Computed values

r²SCAN run on C14 NbCo2 finished: ⟨V_Bader⟩(Nb) = 14.5 Å^3, ⟨V_Bader⟩(Co) = 12.4 Å^3
r²SCAN run on NiCu3 (P63/mmc) finished: ⟨V_Bader⟩(Ni) = 11.3 Å^3, ⟨V_Bader⟩(Cu) = 11.1 Å^3
r²SCAN run on BaCu2Ga (P63/mmc) finished: ⟨V_Bader⟩(Ba) = 30.5 Å^3, ⟨V_Bader⟩(Cu) = 18.5 Å^3, ⟨V_Bader⟩(Ga) = 22.3 Å^3
r²SCAN+rVV10 run on Ag2MnSiSe4 (Pmn2_1) finished: ⟨V_Bader⟩(Ag) = 23.0 Å^3, ⟨V_Bader⟩(Mn) = 15.3 Å^3, ⟨V_Bader⟩(Si) = 8.6 Å^3, ⟨V_Bader⟩(Se) = 31.2 Å^3
r²SCAN run on NiInZrS3 (P-1) finished: ⟨V_Bader⟩(Ni) = 12.1 Å^3, ⟨V_Bader⟩(In) = 25.7 Å^3, ⟨V_Bader⟩(Zr) = 12.5 Å^3, ⟨V_Bader⟩(S) = 24.9 Å^3
r²SCAN run on Zr6CuO (P-1) finished: ⟨V_Bader⟩(Zr) = 20.2 Å^3, ⟨V_Bader⟩(Cu) = 22.0 Å^3, ⟨V_Bader⟩(O) = 10.5 Å^3
r²SCAN+rVV10 run on ZnSn2Bi (R3m) finished: ⟨V_Bader⟩(Zn) = 17.9 Å^3, ⟨V_Bader⟩(Sn) = 27.4 Å^3, ⟨V_Bader⟩(Bi) = 33.8 Å^3
r²SCAN run on CaB4O6F2 (P-1) finished: ⟨V_Bader⟩(Ca) = 12.1 Å^3, ⟨V_Bader⟩(B) = 1.4 Å^3, ⟨V_Bader⟩(O) = 15.9 Å^3, ⟨V_Bader⟩(F) = 15.8 Å^3
r²SCAN run on LaAcCuS4 (P21/m) finished: ⟨V_Bader⟩(La) = 20.5 Å^3, ⟨V_Bader⟩(Cu) = 12.4 Å^3, ⟨V_Bader⟩(Ac) = 23.6 Å^3, ⟨V_Bader⟩(S) = 26.2 Å^3
r²SCAN+rVV10 run on C7H13N3O3 (P2_1) finished: ⟨V_Bader⟩(C) = 7.2 Å^3, ⟨V_Bader⟩(H) = 5.3 Å^3, ⟨V_Bader⟩(O) = 17.1 Å^3, ⟨V_Bader⟩(N) = 14.8 Å^3
r²SCAN+rVV10 run on SrSe3 (Aea2) finished: ⟨V_Bader⟩(Sr) = 19.7 Å^3, ⟨V_Bader⟩(Se) = 31.2 Å^3
r²SCAN run on MgPd2Al2 (P4/mbm) finished: ⟨V_Bader⟩(Mg) = 6.5 Å^3, ⟨V_Bader⟩(Pd) = 27.2 Å^3, ⟨V_Bader⟩(Al) = 8.8 Å^3
r²SCAN run on Mg2CoIrP2 (Ibam) finished: ⟨V_Bader⟩(Mg) = 5.9 Å^3, ⟨V_Bader⟩(Co) = 11.8 Å^3, ⟨V_Bader⟩(Ir) = 19.8 Å^3, ⟨V_Bader⟩(P) = 23.1 Å^3
r²SCAN run on Mg2AgAu4Sn (R-3m) finished: ⟨V_Bader⟩(Mg) = 5.8 Å^3, ⟨V_Bader⟩(Ag) = 16.9 Å^3, ⟨V_Bader⟩(Au) = 24.7 Å^3, ⟨V_Bader⟩(Sn) = 19.0 Å^3
r²SCAN run on SrLa8Co4 (I4/m) finished: ⟨V_Bader⟩(Sr) = 38.3 Å^3, ⟨V_Bader⟩(La) = 33.7 Å^3, ⟨V_Bader⟩(Co) = 26.8 Å^3
r²SCAN run on MgNiIr4Ga2 (P4/mmm) finished: ⟨V_Bader⟩(Mg) = 4.5 Å^3, ⟨V_Bader⟩(Ni) = 9.5 Å^3, ⟨V_Bader⟩(Ir) = 18.7 Å^3, ⟨V_Bader⟩(Ga) = 10.0 Å^3
r²SCAN run on LaY3Sc4O12 (Pm) finished: ⟨V_Bader⟩(La) = 17.6 Å^3, ⟨V_Bader⟩(Y) = 12.6 Å^3, ⟨V_Bader⟩(Sc) = 8.1 Å^3, ⟨V_Bader⟩(O) = 13.5 Å^3
r²SCAN+rVV10 run on RbK2NaI4 (P2/m) finished: ⟨V_Bader⟩(Rb) = 28.6 Å^3, ⟨V_Bader⟩(K) = 23.0 Å^3, ⟨V_Bader⟩(Na) = 11.5 Å^3, ⟨V_Bader⟩(I) = 62.3 Å^3
r²SCAN+U+rVV10 run on CuUI6 (C2) finished: ⟨V_Bader⟩(Cu) = 15.7 Å^3, ⟨V_Bader⟩(U) = 20.4 Å^3, ⟨V_Bader⟩(I) = 46.0 Å^3
r²SCAN+U run on Ni3OF5 (Pm) finished: ⟨V_Bader⟩(Ni) = 8.6 Å^3, ⟨V_Bader⟩(O) = 12.5 Å^3, ⟨V_Bader⟩(F) = 12.2 Å^3
r²SCAN run on Cd4SeF6 (R-3m) finished: ⟨V_Bader⟩(Cd) = 14.7 Å^3, ⟨V_Bader⟩(Se) = 26.4 Å^3, ⟨V_Bader⟩(F) = 13.0 Å^3
r²SCAN run on Li2MgSiO4 (P21/c) finished: ⟨V_Bader⟩(Li) = 3.1 Å^3, ⟨V_Bader⟩(Mg) = 5.0 Å^3, ⟨V_Bader⟩(Si) = 2.8 Å^3, ⟨V_Bader⟩(O) = 17.4 Å^3
r²SCAN run on Li4IrTcO6 (C2) finished: ⟨V_Bader⟩(Li) = 2.8 Å^3, ⟨V_Bader⟩(Ir) = 12.2 Å^3, ⟨V_Bader⟩(Tc) = 9.9 Å^3, ⟨V_Bader⟩(O) = 12.2 Å^3
r²SCAN run on Ba3MgNb2O9 (P-3m1) finished: ⟨V_Bader⟩(Ba) = 21.4 Å^3, ⟨V_Bader⟩(Mg) = 4.7 Å^3, ⟨V_Bader⟩(Nb) = 8.9 Å^3, ⟨V_Bader⟩(O) = 13.2 Å^3